Q: What does r2SCAN on HSE06 geometries give for the point defect Re$_{Zn}$ in zincite (ZnO) (charge +3, spin 1, about C3v symmetry, nucleus: Re with 5 O at 1.86 to 2.10 Å, part of the defect and with the most spin) (remark: transition-metal guests' couplings missed their lab check; the orbital term is left out, and may be large)?
A: The axial ¹⁸⁷Re hyperfine coupling b (A∥ = a + 2b) is 101 MHz.

Task: estimate the DD-PBE0 on HSE06 geometries result for the point defect Re$_{Si}$ in zinc-blende SiGe (an ordered alloy, charge +1, spin 1, about Td symmetry, nucleus: Re with 4 Ge at 2.46 Å, part of the defect and with the most spin) (remark: transition-metal guests' couplings missed their lab check; the orbital term is left out, and may be large).
Answer: axial ¹⁸⁷Re hyperfine coupling b (A∥ = a + 2b) 0.00 MHz